[HSE06 on r²SCAN+rVV10 geometries] the 180° domain wall on (21-30) in wurtzite Zn0.833Mg0.167O, an IDB* with a kink every 2½ cells, whose step moves those kinks, one random arrangement of 216 sites (remark: not checked against measurements): DW energy = 156 mJ/m²
[LDA on r²SCAN+rVV10 geometries] 180° wall with an (010) wall plane in the polar o-phase (Pca2_1) of Hf₀.₉₂₉Si₀.₀₇₁O₂, tetragonal distortion pattern reversed across the wall, polar layers aligned, Pbca-like at the wall, single random configuration of 168 sites (remark: not checked against measurements): DW energy = -11 mJ/m²